Simulation summary

HISS run on Pt₂PdIn₄ (10-11) (space group R-3m), 7.2 Å thick film (remark: doubtful: it includes the strain energy of another functional's geometry) finished: γ_surf = 0.82 J/m²